Calculated properties

Formula; System; Theory; Remark; Reacting Ru-C distance at the transition state (shorter of two) [Å]; Reacting Ru-C distance at the transition state (longer of two) [Å]
bare (0001) face of ruthenium; "reaction Ru(tmm)(CO)3 → Ru(tmm)(CO)2* + CO* (Ru(tmm)(CO)3 = tricarbonyl(trimethylenemethane)ruthenium) at a full inhibitor layer of trichloro(propyl)silane (bound by Si(nPr)Cl3 → SiC3H7Cl* + 2 Cl*; 1.3 per nm²), less one molecule per cell,, supercell area of 1.57 nm²"; r2SCAN+rVV10; the inhibitors move aside, over an unknown barrier; 2.51; 2.74